Computed values

Task: estimate the vdW-DF3-opt1 result for GaCs$_{2}$H$_{4}$F (space group P4/mmm).
Answer: theoretical VBM–CBM gap 0.8 eV

Task: estimate the HSE06+D3(BJ) result for Cr2S3Se (space group P3m1).
Answer: theoretical VBM–CBM gap 0.7 eV